formula	system	method	remark	result
bare m-WO3(001) surface	ordered monolayer of the carboxylic acid C12H25NO2 (R-COOH → RCOO* + H*, R = 11-aminoundecyl, H* on a surface anion)	optB88-vdW on rev-vdW-DF2 geometries	this kind of calculation missed its lab check; at one density or more, protons moved, so the layer isn't quite the equation's product	preferred areal density based on per-molecule energy (1.84 versus 3.69) 3.69 molecules/nm²
Si on Hf's site near the interface of monoclinic HfO2(001) on amorphous SiO2	0.4 Å into monoclinic HfO2 from interface 2, site bonded to 7 O	HSE	one site in one model; a metastable level; includes a wider rearrangement of the stack; not converged with the cell's size; this method missed its lab check; includes rebonding	E_opt(-2→-1) above the valence-band top of monoclinic HfO2 2.06 eV; lattice relaxation energy following the vertical -2 → -1 transition 3.06 eV; configuration-coordinate difference ΔQ between the -1 and -2 charge states 12.2 amu^½ Å